We ran PET-OMat-S+D3(BJ) (machine-learned potential) on ordered AlP0.5As0.5 [R3m] (remark: without LO-TO splitting) and found that its maximum zone-center phonon frequency (no LO-TO splitting) is 425 cm^-1. We ran WC on KBaI3 [Pnma] (remark: without LO-TO splitting) and found that its maximum zone-center phonon frequency (no LO-TO splitting) is 127 cm^-1. When Cd5ZnS5Se [P3m1] (pressure: 1 GPa) is calculated with PBE (remark: without LO-TO splitting), the maximum zone-center phonon frequency (no LO-TO splitting) is 292 cm^-1. We ran MACE-MPA-0 (machine-learned potential) on LaAgZnAs2 [P3m1] (+1.8% shear strain between [1-100] and [0001]) (remark: without LO-TO splitting) and found that its maximum zone-center phonon frequency (no LO-TO splitting) is 177 cm^-1. When NbMo4 [R-3m] is calculated with PET-OMAD-S (machine-learned potential) (remark: without LO-TO splitting), the maximum zone-center phonon frequency (no LO-TO splitting) is 228 cm^-1. When MgHfO3 [C2/m] is calculated with SevenNet-0 (machine-learned potential) (remark: without LO-TO splitting), the maximum zone-center phonon frequency (no LO-TO splitting) is 772 cm^-1. When Zr3TiSnAl3 [Pm] is calculated with PET-OMat-S (machine-learned potential) (remark: without LO-TO splitting), the maximum zone-center phonon frequency (no LO-TO splitting) is 310 cm^-1. When ordered In0.5Al0.5Sb [P-4m2] (pressure: 4 GPa) is calculated with r²SCAN (remark: without LO-TO splitting), the maximum zone-center phonon frequency (no LO-TO splitting) is 334 cm^-1.